DFT results

DFT-PBEsol run on V14PdIr (Pm-3m) finished: enthalpy of formation = -0.2 eV/atom
DFT-HSE06 run on Y3Sc3RhPbSi (P-6) (remark: doubtful: it includes the strain energy of another functional's geometry) finished: enthalpy of formation = -0.7 eV/atom
PET-OMAD-S (machine-learned potential) run on Ti3Sb (Pm-3m) finished: enthalpy of formation = -0.4 eV/atom
DFT-PBEsol run on Pb4CdS2Te3 (Cm) finished: enthalpy of formation = -0.4 eV/atom
DFT-PBEsol run on Ca2AuGa (P4/mmm) finished: enthalpy of formation = -0.6 eV/atom
DFT-r2SCAN run on Ti8Cd2CuAg (Pmm2) finished: enthalpy of formation = -0.1 eV/atom
r2SCAN+D3(BJ) run on BiPTe3 (C2/m) finished: enthalpy of formation = 0.0 eV/atom
mBEEF run on Ga2AlN2As (P3m1) (remark: doubtful: it includes the strain energy of another functional's geometry) finished: enthalpy of formation = -0.5 eV/atom